* Si(110) (rest of the surface covered with H), reaction I* + H* → HI(g) (recombinative desorption) at two bonded surface atoms (Si-I and Ge-H), 1.25 nm² cell: transition-state theory on r2SCAN+rVV10 (remark: this method missed its lab check on barriers; the products lie above the transition state; the saddle may be that of another motion) log₁₀ k at 400 °C (barrier crossing, k in s⁻¹) -4.8, log₁₀ k at 600 °C (barrier crossing, k in s⁻¹) -0.6, log₁₀ k at 800 °C (barrier crossing, k in s⁻¹) 2.0, log₁₀ k at 1000 °C (barrier crossing, k in s⁻¹) 3.8
* interstitial Si near the interface of Si4O5N2 on Si(001), 0.3 Å into the amorphous Si4O5N2 from interface 1, bonded to 1 N + 3 Si at charge +2, bonded to 1 O + 2 Si at charge -2: HSE (remark: one site in one model; shallow levels aren't counted) equilibrium charge state for any Fermi level position in the Si gap 0.00 e
* interstitial oxygen close to the interface of a-HfO$_2$ on 1L MoS$_2$, 3.7 Å into the amorphous HfO2 from interface 2, bonded to 1 Hf + 1 O at charge +1, bonded to 3 Hf at charge -2: HSE06+D3(BJ) (remark: one site in one model; the defect moves or rebonds away from this site; its depth differs with its charge; this method missed its lab check) CTL (0/-2) referenced to the VBM of single-layer MoS$_2$ 1.32 eV, (0/-2) charge transition level relative to the monolayer MoS$_2$ CBM, measured downward 0.80 eV, 0/-2 CTL referenced to the VBM of amorphous HfO$_2$ 2.19 eV, trap level (0/-2) below E$_C$ of a-HfO$_2$ 3.37 eV
* reaction of Ti(CH$_3$)Cl$_3$ with SiH$_2$Cl$_2$ to form Ti(SiHCl$_2$)(CH$_3$)Cl$_2$ and HCl in the gas phase: ωB97M-V//ωB97X-D3(BJ) (remark: not checked against measurements) activation enthalpy ΔH‡ at 298 K for the singlet pathway from isolated reactants 189.3 kJ/mol
* initially bare InP(110), after adsorbing 6.1 HCl per nm², 1.47 nm² cell: HSE06//r2SCAN+rVV10 (remark: a rebuilt layer, which a real surface needn't reach; r2SCAN+rVV10 missed its lab check on level shifts) E$_{HOMO}$ of the slab's top half (vs. vacuum level) -7.64 eV, E$_{CBM}$ − E$_{vac}$ for the slab's top half -5.37 eV
* elementary step HCOOH(ad) → CHOH(ad) + O(ad) on acac-modified Mo(321) (ligand density 1.8 nm⁻²), 1.67 nm² cell, acac: acetylacetonate: r2SCAN+rVV10//rev-vdW-DF2 (remark: the same calculation in rev-vdW-DF2 missed its lab check on clean surfaces' barriers; the layer has a lower arrangement that the search missed) intrinsic activation energy of the surface step, from the adsorbed reactant 0.68 eV, activation energy of the reverse reaction from the separately adsorbed products 1.85 eV
* cubic MgO (magnesium monoxide) (No. 225), Mn$_{Mg}$ center, charge +2, spin 3/2, about Oh symmetry, nucleus: Mn with 6 O at 1.93 Å, part of the defect and with the most spin: r2SCAN on HSE06 geometries (remark: not checked against measurements) ⁵⁵Mn quadrupole coupling constant C$_Q$ 0.00 MHz
* Si(100)(2×1) with 0.5 ML OH and 0.5 ML H paired on each dimer, with OH confined to one side of the row, surface Si atom (bonded to O and 2 Si, and to Br of the adsorbate; 1.5 Å below the adsorbate-free surface's top heavy atom) beside reacted Br2 (split into 2 × Br (on Si)), coverage 0.85 per nm²: HSE06 ΔSCF on r2SCAN+rVV10 geometries (remark: its lab check passed, but had no case like this; the surface is metastable, as it has a lower form; other products may be lower) binding energy E$_b$ of the silicon 2p3/2 level with respect to the vacuum level of the surface without adsorbates (calibrated to one measured line) 105.42 eV, Si 2p3/2 CLS relative to the substrate component 1.74 eV
* amorphous phase of LaAlO$_3$, reaction La-O + H2 → La-H + H-O of one molecule with one La-O bond, at one 2.5 Å bond picked as typical, with the attacked La bonded to 8 O, and the leaving O to 1 Al and 3 La at angles of 92°, 98° and 104° to the bond: PBE0-D3(BJ) on r2SCAN+rVV10 geometries (remark: a learned potential made the glass; leaves out any barrier to the bond's final parting) computed supercell bandgap at the Γ point in the transition state 5.61 eV
* (001)-oriented monoclinic ZrO$_2$ after surface hydroxylation (7.5 × 10¹⁴ OH/cm² in bridging sites), O atom (in C7H12HfNO; bonded to H and Hf, and to Zr of the surface) of the adsorbed product of the step O-Hf(C5H5)(NMe2)2* + H2O → O-Hf(C5H5)(NMe2)(OH)* + HNMe2 (earlier: HfCp(NMe2)3 binds at O-H and loses NMe2 as HNMe2), coverage 0.93 per nm²: HSE06 ΔSCF on r2SCAN+rVV10 geometries (remark: its lab check passed, but had no case like this; the product may have lower forms) binding energy E$_b$ of the oxygen 1s level with respect to the vacuum level of the surface without adsorbates (calibrated to one measured line) 536.81 eV, O 1s CLS relative to the substrate component 1.76 eV
* Al(CH$_3$)$_3$* → Al(CH$_3$)$_2$* + CH$_3$* on CH$_3$-precovered (8.6 nm⁻²) Al/Sc-terminated Al$_3$Sc(111), 1.16 nm² cell: harmonic transition-state theory on r2SCAN+rVV10//rev-vdW-DF2 (remark: the same calculation in rev-vdW-DF2 missed its lab check on clean surfaces' barriers; the barrier may be too high, as the path starts above the reactants' lowest state) log10 k$_{fwd}$ (s⁻¹) at 200 °C -10.0, log10 k$_{fwd}$ (s⁻¹) at 300 °C -6.3, log10 k$_{fwd}$ (s⁻¹) at 400 °C -3.8, common logarithm of the rate constant of the back reaction in s⁻¹ per site, at 300 °C and unit coverages 4.6, base-10 logarithm of the reaction probability per incident gas molecule at 300 °C, if not blocked by the layer -18.1
* amorphous Al$_2$O$_3$/amorphous InGaZn$_4$O$_7$ heterostructure, Zn atom (bonded to 2 O at 2.00 to 2.15 Å and 1 Al at 2.77 Å; 1.2 Å from the defect's centre; 0.6 Å into the amorphous InGaZn4O7 from the interface) at an O vacancy (charge 0; 0.1 Å into the amorphous Al2O3 from the interface) in a stack: PBEsol ΔSCF on HSE06 geometries (remark: atoms' shifts narrowly missed their lab check; one small model of the interface; includes a wider rearrangement of the stack) zinc 2p binding energy minus its average over the interior of the amorphous InGaZn$_4$O$_7$ lacking the defect 0.13 eV, Zn 2p initial-state shift with respect to the average binding energy in the interior of the amorphous InGaZn$_4$O$_7$ without the defect 0.85 eV, Zn 2p CLS, screening part (ref. mean line inside defect-free a-InGaZn$_4$O$_7$) -0.72 eV
* surface obtained from bare rutile GeO$_2$(110) by removing 1.9 O per nm² and incorporating 2 F for every O lost, reaction O(surface) + 2 HF(g) → 2 F(surface) + H2O(g), 1.07 nm² cell: rev-vdW-DF2//r2SCAN+rVV10 (remark: not checked against measurements; sensitive to the slab's thickness) average ΔE of reaction over the coverage range from zero to the present coverage -1.34 eV, avg. reaction energy, initial coverage 0.9 nm⁻², final coverage as stated -1.34 eV
* alpha-aluminum(III) oxide, (v$_{O}$ + v$_{O}$) complex, net spin 1 μB at charge +1 and 0 μB at charge 0: HISS (remark: this method missed its lab check) (+/0) donor level above the valence band 5.09 eV, donor ionization energy (+/0) 4.36 eV
* single Pb adatom on one-layer WS$_2$: rev-vdW-DF2 (remark: the same calculation in r2SCAN+rVV10 missed its lab check on metal adatoms) ΔE$_{ads}$ from the free atom (negative = exothermic) -0.993 eV
* α-calcium difluoride, migration of the Cr interstitial, path: the lowest for long-range travel, charge +3: r²SCAN (remark: the supercell may bias an open shell's anisotropy; not checked against measurements) lowest slope of migration energy vs. tensile biaxial strain in the (001) plane among hop orientations -80 meV/%, highest slope of migration energy vs. tensile biaxial strain in the (001) plane among hop orientations 2 meV/%, lowest (signed) strain coefficient of the migration energy among orientations, under uniaxial tension along [110] -96 meV/%, (∂E$_m$/∂ε)_max over orientations, uniaxial stress along [110], tension positive 59 meV/%
* pristine (101) facet of anatase TiO$_2$, C atom (in C6H14N; bonded to H, N and 2 C; C-N 1.47 Å, C-C 1.53 to 1.54 Å) of the adsorbed product of the step SiH3* → SiH2* + H* (earlier: SiH3(NiPr2) dissociates at its bond to NiPr2), coverage 0.86 per nm²: HSE06 ΔSCF on r2SCAN+rVV10 geometries (remark: its lab check passed, but had no case like this; the product may have lower forms) binding energy E$_b$ of the carbon 1s level with respect to the vacuum level of the surface without adsorbates (calibrated to one measured line) 290.85 eV
* an SnS-type monolayer of SnSiS2 (Si and S above, Sn and S below), in a form with no polar shift, on the polar form's lattice: HSE06 on r2SCAN+rVV10 geometries (remark: not checked against measurements) E$_{tot}$ w.r.t. the polar form 998.85 meV per 4-atom cell
* oxidation of the Si–H bond of Si(OH)$_3$-H in aqueous H$_2$O$_2$/HCl solution, 3 further explicit waters, etchant at 1 mol/L, its parts already together, an alternative to the lowest path found, multistep oxidation: r2SCAN-D4/SMD//B3LYP-D4 (remark: this method missed its lab check) largest free energy barrier at 25 °C measured from the reactants or any preceding minimum 81.8 kJ/mol
* dissociation of adsorbed Al(CH$_3$)$_2$Cl into adsorbed Al(CH$_3$)Cl and CH$_3$ on Al-terminated Al$_3$Ta(110) with 8.6 preadsorbed Cl atoms per nm², 1.4 nm² cell: harmonic transition-state theory on r2SCAN+rVV10//rev-vdW-DF2 (remark: the same calculation in rev-vdW-DF2 missed its lab check on clean surfaces' barriers; the layer has a lower arrangement that the search missed; the surface itself rearranges; may include a further rebuilding of the surface; no saddle, and the path may rise further; may be too fast, as any rise to the separated fragments isn't counted) base-10 logarithm of the reaction probability per incident gas molecule at 300 °C, if not blocked by the layer -12.5
* tetragonal hafnium(IV) oxide, Li$_{Hf}$ center: r²SCAN lithium Bader net charge at a total defect charge of +2 0.91 e, lithium Bader net charge at a total defect charge of +1 0.91 e, lithium Bader net charge at a total defect charge of -1 0.91 e, lithium Bader net charge at a total defect charge of -3 0.92 e
* gaseous Mn(CO)4, name: tetracarbonylmanganese: CCSD(T)//ωB97X-D3(BJ) (remark: a large triples correction; a ground state's spin is unsure) AIE 7.12 eV
* gaseous Sc(Me-amd)CpI, Me-amd: N,N'-dimethylacetamidinate: ωB97X-D3(BJ) total dipole moment 4.91 D
* zircon-type ZrSiO$_4$, Pt$_{i}$ center: HSE (remark: a lower state may be missing; spin-orbit coupling matters here, and is left out; less sure for a partly filled d or f shell; the host's gap may be too narrow; this method missed its lab check) (0/2−) transition level above the valence band 5.02 eV, (0/2−) transition level below the conduction band 1.44 eV
* monolayer MoS$_2$ with 2.9 Cl per nm² added, recoil ejection of Cl from the surface, kick along the outward normal to the Cl atom, which has 1 Cl-Mo bond to the surface and is outermost, 1.40 nm² cell at 0 K: r2SCAN molecular dynamics (remark: not checked against measurements) min. recoil energy required for ejection 3.32 eV, ratio of threshold recoil energy to frozen-atom removal energy 1.04
* amorphous In-Ga oxide (In:Ga = 1:5), Ga atom (bonded to 4 O; 3.00 Å from the defect) at interstitial H (charge +1; as a hydroxyl; nearest metals Ga at 2.3 Å, Ga at 2.5 Å, In at 2.5 Å, Ga at 2.6 Å and Ga at 3.0 Å): LAK on r2SCAN geometries (remark: such values missed their lab check; a learned potential made the glass) ⁷¹Ga quadrupolar coupling constant C_Q 17.3 MHz
* clean hexagonal La$_2$O$_3$(0001), ordered monolayer of the carboxylic acid C13H26O2 (R-COOH → RCOO* + H*, R = dodecyl, H* on a surface anion), 4.99 molecules per nm², 2 per cell: rev-vdW-DF2 (remark: not checked against measurements; includes a rearrangement of the surface) average reaction energy per adsorbate (uncoated surface and gas as reference, negative = favourable) -2.45 eV, monolayer formation energy per unit area from the uncoated surface and the gas (negative if favourable) -12.2 eV/nm²
* an O vacancy with added H near the interface of Hf0.5Zr0.5O2/SiO2 on Si(001), 0.1 Å into the amorphous Hf0.5Zr0.5O2 from interface 2, the first interface of SiO2 with Hf0.5Zr0.5O2: HISS (remark: one site in one model; not checked against measurements) E$_b$ vs. free H atom (E$_F$ = E$_C$ of Si, positive if bound) 2.26 eV
* formation of Ni(CH$_2$CHCH$_2$)(CH$_2$CHCH)* and H* from Ni(CH$_2$CHCH$_2$)$_2$* on the Al/Ni-terminated NiAl(110) slab at an initial coverage of 22.4 Ni* per nm², 0.94 nm² cell: RPBE//rev-vdW-DF2 (remark: the surface itself rearranges) energy of the activated complex relative to the reactant in the gas phase -0.87 eV
* an O vacancy in amorphous In-Al oxide (In:Al = 2:1), mean over sites: HISS (remark: a learned potential made the glass; leaves out levels buried in the valence band, so may be too shallow; some of its traps are shallow in r2SCAN, and may ionise in a larger cell) position of the filled Kohn-Sham defect state relative to the CBM, q = 0 -1.48 eV
* bilayer of GaSe-type Ga2SeTe (Se-Ga-Ga-Te from the bottom) on SnSe2 sliding from AbC AbbA to AbC BccB stacking, sites lettered from the bottom, anions in capitals, strained to a common lattice: rev-vdW-DF2 (remark: not checked against measurements) cell parameter a 3.892 Å
* Fe6 cluster on Rh(111), lowest heaped or upright form: GGA-PBEsol min. d(Fe–Fe), intracluster 2.30 Å, min. distance to a surface rhodium atom 2.36 Å, cluster charge by Bader (QTAIM) partitioning 1.53 e, m$_s$ of the cluster (Hirshfeld, net) 18.6 Bohr magnetons, cluster–support adhesion energy, E$_{adh}$ (gas-phase cluster fixed in the adsorbed geometry as reference, positive for binding) 14.54 eV